First-principles data

hydroxylated α-quartz SiO2(0001) surface with a geminal silanol density of 9.7 OH/nm², etch step (*O)2SiF2 + HF(g) → (*O)SiF3 + *OH (HF breaking the Si-O back bond, with a neighbouring group of the surface as the proton's relay), 1.44 nm² supercell | ωB97M-V//r2SCAN+rVV10 (remark: not checked against measurements) | adsorption energy before reaction (negative if bound) -0.64 eV
F-Ge(100) surface (2×1, 1 F on each dimer atom), etch step (*Ge)2GeF2 + HCl(g) → (*Ge)GeClF2 + *GeH (HCl breaking the Ge-Ge back bond; once the site has reacted with 1 F2), cell area 1.28 nm² | r2SCAN+rVV10 (remark: not checked against measurements) | adsorption energy before reaction (negative if bound) -0.36 eV | reaction energy (from the separated reactants to the product) -0.21 eV